Simulation summary

r2SCAN predicts that tetragonal ScMgTl2 (#123) has a mean Bader charge (Sc) of 1.40 e, a mean Bader charge (Mg) of 1.40 e and a mean Bader charge (Tl) of -1.40 e.